DFT results

Compound & Space group & Functional & Remark & Magnetization M [μB/atom] \\
\hline
Sr2HgTl & Fm-3m & r²SCAN+rVV10 & - & 0.00 \\
zinc-blende manganese(II) oxide & - & r²SCAN+U & - & 0.00 \\
cubic ZnNiCr4Te8 & F-43m & r²SCAN & the magnetic order is undecided & 0.75 \\
orthorhombic Cr2CoGa & Immm & r²SCAN & - & 0.00 \\
orthorhombic ScPtGa & Pnma & r²SCAN & - & 0.00 \\
tetragonal BaAuGaSe3 & P4/nmm & r²SCAN & - & 0.00 \\
hexagonal Fe2SnGe & P6/mmm & r²SCAN & - & 1.18 \\
trigonal Hf3BN5 & P3 & r²SCAN & - & 0.00 \\
orthorhombic Mg2Cr2S5 & Pmc21 & r²SCAN+rVV10 & the magnetic order is undecided & 0.67 \\
monoclinic sodium orthoborate & P21/c & r²SCAN & - & 0.00 \\
cubic Co4MnSe8 & F-43m & r²SCAN & - & 0.23 \\
tetragonal GaV2O4 & I41md & r²SCAN+U & - & 0.00 \\
monoclinic Mn2TiTe4 & C2/m & r²SCAN & - & 1.43 \\
IrP2O5 & Cm & r²SCAN+rVV10 & - & 0.00 \\
monoclinic Ru3O4 & P2/m & r²SCAN & - & 0.01 \\
hohmannite (Fe2O(SO4)2·8H2O) & - & r²SCAN+U+rVV10 & - & 0.00 \\
tetragonal CuFeO2F & P4/nmm & r²SCAN+U & - & 0.00 \\
tetragonal IrV2O6 & P42/mnm & r²SCAN+U & - & 0.11 \\
monoclinic SrP2Se6 & C2/m & r²SCAN & - & 0.00 \\
trigonal In2SbSe5 & P-3m1 & r²SCAN+rVV10 & - & 0.00 \\
monoclinic KBe5Al4B11O28 & P2 & r²SCAN & - & 0.00 \\
monoclinic IrSbP & P21/c & r²SCAN & - & 0.00 \\
antiperovskite rubidium auride oxide & - & r²SCAN & - & 0.00 \\
orthorhombic Mn4BeAlB4 & Immm & r²SCAN & - & 0.00 \\